Simulation summary

[MACE-MPA-0 (machine-learned potential)] Ti2ZrMo2 (R-3m) (remark: without LO-TO splitting): highest-frequency Γ mode without LO–TO splitting = 222 cm-1